{"compound": "zinc-blende GaAs", "space_group": "F4̄3m", "system": "B_Ga-Te_As complex, q = +1, C3v", "method": "r²SCAN", "B–As separation averaged over 3 neighbours of the defect's boron atom (64-site supercell, single-k-point sampling) [Å]": 2.150, "total magnetic moment (spin contribution) [Bohr magnetons]": 0}
{"compound": "reaction NiCp2* + H* → Ni(Cp)* + CpH* on Al-terminated Ni2Al3(10-11)", "method": "r2SCAN+rVV10//rev-vdW-DF2", "remark": "the same calculation in rev-vdW-DF2 missed its lab check; may include the slab's own magnetism; the path may rise further; only an estimate, as no saddle converged", "reaction barrier referenced to the separately adsorbed reactants [eV]": 1.85}